Computed values

DFT-PBEsol gives the (010) surface of Ba3IrO6 (C2/m) (12.0 Å film) (remark: not the ground state) a work function of 3.62 eV. r²SCAN+SOC gives a neutral C vacancy (site 1 of 6) in Al4HfZr2C6 (R3m) (52-atom cell, from the pure elements) (remark: doubtful: it includes the strain energy of another functional's geometry) a formation energy of 0.56 eV.